Computed values

wurtzite ZnO [P63mc], In on Zn's site next to a vacancy of Zn, charge +1, spin 1, about Cs symmetry, nucleus: Zn with 4 O at 1.94 to 2.00 Å, 2.0 Å from the atom with the most spin, mean of 2 alike, the higher in isotropic coupling's size of 2 such
functional: DD-PBE0 on HSE06 geometries
remark: the isotropic part lacks core polarization
isotropic part of the zinc-67 hyperfine coupling: -9.86 MHz
⁶⁷Zn anisotropic hyperfine constant b (A∥ = a + 2b): -1.00 MHz

IGZO [P2/m], (Zn_Ga–Zn_Ga) defect complex, Ga and Zn ordered in rows, charge 0, spin 1, about C2h symmetry, nucleus: Zn with 4 O at 1.93 to 2.01 Å, part of the defect, 2.01 Å from the atom with the most spin, mean of 2 alike
functional: HSE
remark: the isotropic part lacks core polarization
isotropic part of the zinc-67 hyperfine coupling: -20.3 MHz
⁶⁷Zn anisotropic hyperfine constant b (A∥ = a + 2b): 1.95 MHz